formula & symmetry & functional & net magnetization [μ_B/atom] \\
\hline
Be₄Si₃BC₃N & R3m, rhombohedral & r2SCAN & 0.00 \\
Mo₈Be₄Li₅Si₁₂N₃₂ & C2/m, monoclinic & r2SCAN+rVV10 & 0.00 \\
AlF₃ & Pnma, orthorhombic & r2SCAN & 0.00 \\
BiZr9Te17 & P3m1 & r2SCAN & 0.00 \\